Calculated properties

A neutral vacancy on the silicon sublattice (next to 2 Ni and 2 Si) in Hf2TiNiSi8 (Pm) (24-site supercell, all Δμ = 0 relative to the elemental phases) was studied in PET-OMat-S (machine-learned potential), where its defect formation energy equals 0.64 eV.

A neutral vacancy on the indium sublattice in a sheet of InSbSe3 (35-site supercell, all Δμ = 0 relative to the elemental phases) was studied in LAK (remark: doubtful: it includes the strain energy of another functional's geometry), where its defect formation energy equals 3.84 eV.

A neutral N vacancy in Ti4C3N (R-3m) (32-atom cell, from the pure elements) was studied in PBE, where its defect formation energy equals 2.65 eV.

A neutral vacancy on the tungsten sublattice in TaWN2 (Pmm2) (32-site supercell, all Δμ = 0 relative to the elemental phases) was studied in PET-OMat-S (machine-learned potential), where its defect formation energy equals -1.36 eV.

A neutral I vacancy in Y3C2I (P-3m1) (24-atom cell, from the pure elements) was studied in LAK (remark: doubtful: it includes the strain energy of another functional's geometry), where its defect formation energy equals 2.97 eV.

Within r²SCAN, a neutral vacancy on the arsenic sublattice (site 5 of 7) in In6AlAs7 (P1) (28-site supercell, all Δμ = 0 relative to the elemental phases) is found to have a defect formation energy of 2.80 eV.

Within PBEsol, a neutral titanium-on-tantalum antisite in TaTi3Si4 (Pmmm) (32-site supercell, all Δμ = 0 relative to the elemental phases) is found to have a defect formation energy of -0.62 eV.

Within r²SCAN+rVV10, a neutral vacancy on the zinc sublattice (site 3 of 3) in MgZnO2 (P3m1) (48-site supercell, all Δμ = 0 relative to the elemental phases) (remark: doubtful: it includes the strain energy of another functional's geometry) is found to have a defect formation energy of 5.54 eV.